crystal & space group & system & theory & remark & result \\
\hline
Hf4MoS8Te2 & P3m1 & - & optB86b-vdW & - & average DOS within approximately ±0.4 eV of the Fermi level 0.341 states/eV per atom \\
Ir$_{2}$Mn & #12 & - & PBEsol & not the ground state; doubtful & formation energy from the elements -0.15 eV atom⁻¹ \\
Cd$_{2}$O$_{5}$U & #15 & +2% equibiaxial strain in (001) & HSE06 & - & calculated energy gap 3.85 eV \\
GeMnSn & #107 & - & rSCAN & - & volume 19.1 Å³/atom \\
Ge$_{11}$PbSi$_{2}$ & #160 & - & PBEsol & - & calculated energy gap 0.00 eV \\
Al$_{12}$Co$_{3}$NiTa$_{8}$ & #166 & at a pressure of 5 GPa & r2SCAN & - & volume strain ε$_{V}$ -2.511 % \\
LaS$_{2}$Tl & #166 & - & optB88-vdW & - & Debye temperature from elastic wave velocities 215.5 K \\
Cu$_{2}$GeSTe$_{3}$Zn & #38 & at a pressure of 6 GPa & PBEsol & - & calculated energy gap 0.00 eV \\